Calculated properties

r2SCAN + SOC run on Ra₂H₂Po [I4/mmm] finished: valence spin splitting = 0.00 meV, valence spin splitting coefficient α = 0.00 eV Å, conduction spin splitting = 0.00 meV, conduction spin splitting coefficient α = 0.00 eV Å